First-principles data

With r²SCAN, we obtain for Mg2Si2AsP3 (C2) (temperature: 300) a κ<sub>L</sub> along the highest-κ direction at room temperature (r2SCAN, BTE) of 21.62 W/m·K, a Tr(κ<sub>L</sub>)/3 of the isotopically pure material at room temperature (BTE, r2SCAN functional) of 19.95 W/m·K, a four-phonon (4ph) share of scattering among the phonons responsible for heat transport at room temperature from the Peierls–Boltzmann equation in r2SCAN of 6.3 %, a phonon mean free path at 50% cumulative lattice thermal conductivity at room temperature (BTE, r2SCAN) of 184.2 nm, a κ<sub>L</sub> along a at room temperature (BTE, r2SCAN) of 18.99 W/m·K and a phonon thermal conductivity along b at room temperature from r²SCAN Boltzmann transport calculations of 18.44 W/m·K. With HSE, we obtain for In<sub>2</sub>TeS<sub>4</sub> (I4/m) a computed direct band gap of 2.71 eV and a computed band-gap energy (incl. SOC) of 2.42 eV. With r²SCAN, we obtain for Pt<sub>12</sub>Si<sub>5</sub> (I4/m) a net magnetic moment μ of 0.00 μB per atom. Calculations on wurtzite cadmium monosulfide (temperature: 900, bands: hse06, carriers: holes, doping: 19) with phonons at Γ and the response to a field (r²SCAN+rVV10) yield a relative permittivity ε<sub>r</sub> (static, AMSET input) of 8.7 and an effective polar optical phonon energy of 37 meV. With r²SCAN, we obtain for Ga<sub>2</sub>SbP (R3m) a bulk modulus B<sub>0</sub> of 65 GPa. With a photodiode's simulation (drift-diffusion, with HSE06's gap and AMSET on r²SCAN's bands), we obtain for LiAl(CN2)2 (Pbcn) a photodetector bandwidth of 2.10 GHz, an efficiency-bandwidth product of 2.10 GHz, a photocurrent density at saturation of 148.26 A/cm² and a QE at 193 nm of 100 %. With r²SCAN, we obtain for Mg<sub>3</sub>ZnTe<sub>4</sub> (I-42m) a ρ of 4.15 g/cm^3, an energy relative to competing phases of 12 meV per atom and an E<sub>coh</sub> of 2.89 eV per atom. With r²SCAN, we obtain for Ba<sub>7</sub>Cu<sub>5</sub> (C2/m) a net magnetic moment μ of 0.00 μB per atom. With r²SCAN, we obtain for the (321) surface of V3Ni (Pm-3n) a work function φ of 3.95 eV. With Meep, on r²SCAN+U with the gap of HSE06, we obtain for TiVO<sub>4</sub> (C222<sub>1</sub>) a polarization extinction ratio (PER) of the wire grid at 365 nm of 3.6 dB and a TM transmittance of the wire-grid polarizer at 365 nm of 89 %. When YbSi2 (P6/mmm) is measured, the density is 7.54 g/cm³ (hexagonal). With r²SCAN, we obtain for YbSi2 (P6/mmm) a ρ of 6.95 g/cm^3, an energy relative to competing phases of 28 meV per atom and an E<sub>coh</sub> of 4.32 eV per atom. Calculations on BaGdMo<sub>2</sub>N<sub>5</sub> (P4/mmm) with r²SCAN (remark: the magnetic order is undecided) yield a maximum on-site magnetic moment of 6.90 μ_B, a magnetisation μ<sub>0M</sub> of 0.62 T, a modulus of the electron spin polarization P(E<sub>F</sub>) of 12 % and an energy gain of the FM state over the most stable alternative spin configuration of 2 meV per magnetic atom.